At the DFT (PBEsol) level, Cu2 Hf1 Sc3 (space group P4mm) shows a bulk modulus of 85 GPa. At the DFT (r2SCAN) level, Li6Zn5Sn (space group Immm) shows a bulk modulus of 38 GPa. At the MACE-MPA-0 (machine-learned potential) level, As1 Bi2 La1 Te1 Y3 (space group C2/m) shows a bulk modulus of 56 GPa. At the PET-OMAD-S (machine-learned potential) level, Al2 In5 P5 Sb2 (space group R3m) shows a bulk modulus of 60 GPa.